Calculated properties

We ran r2SCAN on an O atom (bonded to 1 In, 1 Ga and 2 Zn; 3.41 Å from the defect) at an O vacancy (charge 0; the missing O was bonded to 1 Ga and 2 Zn; nearest metals Ga at 1.5 Å, Zn at 1.7 Å, Zn at 2.8 Å, In at 3.1 Å and Ga at 3.6 Å) in amorphous InGaZnO4 of low density (4.75 g/cm³) (remark: not checked against measurements; a learned potential made the glass; with the core hole its sign may differ) and found that its ΔEB(O 1s, initial state) with respect to the pristine-film O average is 0.26 eV and its O 1s binding energy shift in the initial-state approximation, relative to the same atom without the defect is 0.05 eV.